crystal, symmetry, system, functional, remark, result
CaNi4O8, R-3m, "(0001)-plane biaxial strain: +1.5%, cell clamped out of plane", optB86b-vdW+U, -, net magnetization 0.15 μ_B/atom
LuZn3InO6, R3m, -, SevenNet-l3i5+D3(BJ) (machine-learned potential), -, lowest zone-centre optic mode frequency (negative when imaginary) 45.58 cm⁻¹
cesium hexafluoroaurate, R-3, -3% biaxial strain parallel to (10-10), r2SCAN+D3(BJ)-ATM, -, calculated energy gap 2.88 eV
ZrInSn2, P4/mmm, -, LDA, -, ΔEf -0.16 eV/atom
GaAl3As3Sb, Pmm2, -, GFN1-xTB (tight binding), without LO-TO splitting, ω_max(Γ) 374 cm⁻¹
InGeGaTe3, I4mm, -, r²SCAN, "doubtful: the average over energy may be far from the value at the Fermi level itself, and can even change the other way", density of states N(E) averaged over approximately EF ± 0.2 eV 0.338 states/eV per atom
VMo7, P4/mmm, -, SevenNet-0 (machine-learned potential), -, average volume per atom 15.6 A^3/atom
M-type lutetium tantalate, -, -, AM05, -, calculated energy gap 4.01 eV
Sr2Ag2AsPO8, Amm2, uniaxial strain ∥ [010]: -2%, r²SCAN, without LO-TO splitting, ω_max(Γ) 1025 cm⁻¹
Mg2HfTiN4, P2/m, -, N12, -, hole eff. mass (directional harmonic avg.) 0.442 m_e; Hill shear modulus 152.4 GPa; modulus of elasticity (Hill average) 367.0 GPa; ν_VRH 0.204; longitudinal sound velocity vl (polycrystalline) 7.787 km s⁻¹; polycrystalline transverse sound velocity 4.749 km s⁻¹
TbSCl, P4/nmm, -, r²SCAN, -, net magnetization 2.00 μ_B/atom
Sr2SnI6, C2/m, +1.5% biaxial strain in the (001) plane, HSE06+D3(BJ), -, lowest zone-centre optic mode frequency (negative when imaginary) 16.95 cm⁻¹